First-principles data

## Pb3SnSe2S2 (Pmm2), 1 + 1 superlattice
DFT (PBEsol) results
volume: 27 Å³/atom